Mn<sub>2</sub>Pt<sub>3</sub>Ni<sub>3</sub> [Pmmm, No. 47]; DFT-PBEsol; volume 13 Å³ per atom
Cu2ClBr [Pmc21]; DFT (LDA); volume 20 Å³ per atom
HfZrV<sub>4</sub> [Pmma, No. 51], 2 + 2 superlattice; DFT-r2SCAN; volume 16 Å³ per atom
Hf3Ta3Ti2 [Pmmm], 1 + 1 superlattice; DFT-PBE; volume 19 Å³ per atom
Zn<sub>4</sub>P<sub>2</sub>IBr [P3m1, No. 156], 2 + 2 superlattice; PET-OMat-S+D3(BJ) (machine-learned potential); volume 24 Å³ per atom
HfTiSi<sub>2</sub> [P2<sub>1</sub>/c, No. 14], 2 + 2 superlattice; DFT-r2SCAN; volume 16 Å³ per atom
Zn4TeSeS2 [P-4m2], 1 + 1 superlattice; DFT-PBE; volume 23 Å³ per atom
PbHgSTe [P3m1]; PET-MAD-S 1.6 (machine-learned potential); volume 35 Å³ per atom